Computed values

BaPb9W10O40 (space group I-4), (211)-oriented surface by r²SCAN => surface energy 0.4 J/m²
Zn5In2Sn5N12 (space group Pc), (100)-oriented surface by r²SCAN+rVV10 => surface energy 1.8 J/m²
Mg2Nb5Ir5Zn3Sb2 (space group Imm2), (101) surface by r²SCAN (remark: may be polar) => surface energy 1.8 J/m²
Ba2PdGaO2 (space group P4/nmm), (112)-oriented surface by r²SCAN => surface energy 0.7 J/m²
NiRhAl2 (space group Fm-3m), (331)-oriented surface, spin-restricted by GGA-PBEsol => surface energy 1.9 J/m²
Sc3ZrAs4 (space group P4/mmm), (110)-oriented surface by r²SCAN => surface energy 0.7 J/m²
In8AlAs9 (space group I-4m2), (100)-oriented surface by r²SCAN+rVV10 => surface energy 0.7 J/m²
Ta4Nb4Ge3C6 (space group P-6m2), (0001)-oriented surface by r²SCAN => surface energy 1.0 J/m²
Sr3Sc2N4 (space group Pnna), (101)-oriented surface by r²SCAN => surface energy 0.9 J/m²
Ni2Rh3Pt3 (space group Im-3m), (211)-oriented surface by r²SCAN => surface energy 2.2 J/m²
PtCu (space group P-6m2), (10-11) surface by r²SCAN => surface energy 1.8 J/m²
SrLu2O4 (space group Cmcm), (110) surface by r²SCAN => surface energy 1.3 J/m²
Al2VO4 (space group Imma), (101) surface by r²SCAN => surface energy 1.0 J/m²
La4Cu4O4SeS3 (space group P4mm), (112)-oriented surface by r²SCAN => surface energy 0.7 J/m²
HfAl2Ge (space group I4/mmm), (112)-oriented surface by r²SCAN => surface energy 1.1 J/m²
SrErPt4 (space group F-43m), (111)-oriented surface by r²SCAN => surface energy 1.3 J/m²
Zn2PdO4 (space group Cmmm), (110)-oriented surface by r²SCAN => surface energy 1.1 J/m²
Hg3ZnTe4 (space group I-42m), (001)-oriented surface by r²SCAN+rVV10 => surface energy 0.3 J/m²
isoferroplatinum (FePt3), (111)-oriented surface by r²SCAN => surface energy 1.9 J/m²
scheelite-type zirconium silicate, (001)-oriented surface by r²SCAN => surface energy 1.1 J/m²
Bi3SbTe6 (space group R-3m), (0001)-oriented surface by r²SCAN+rVV10 => surface energy 0.2 J/m²
WCo2Be (space group Fm-3m), (211)-oriented surface by r²SCAN => surface energy 3.3 J/m²
sodium peroxide (Na2O2) (space group I4_1/acd), (112)-oriented surface by r²SCAN => surface energy 0.4 J/m²
Ni2B (space group Cmce), (110) surface, no spin by r²SCAN => surface energy 2.4 J/m²
Hf12N13 (space group P-1), (10-3) surface by r²SCAN => surface energy 1.7 J/m²
Ta2ReAu2 (space group I4/mmm), (103)-oriented surface by r²SCAN+rVV10 => surface energy 2.6 J/m²
Sr3AlHfTaO9 (space group P3c1), (10-10)-oriented surface by r²SCAN => surface energy 1.5 J/m²
BaY4Au4 (space group Immm), (010) surface by r²SCAN => surface energy 0.5 J/m²
Ti6Ru6OsAl (space group R-3m), (0001)-oriented surface by r²SCAN => surface energy 3.1 J/m²
ScMo3N6 (space group P6_322), (10-12)-oriented surface by r²SCAN => surface energy 0.9 J/m²
Hf4Ir2Pd2Sn2SbAs (space group R3m), (10-17)-oriented surface by r²SCAN (remark: may be polar) => surface energy 1.9 J/m²
Mg8TcSn7Sb16 (space group P-4), (100)-oriented surface by r²SCAN+rVV10 => surface energy 0.6 J/m²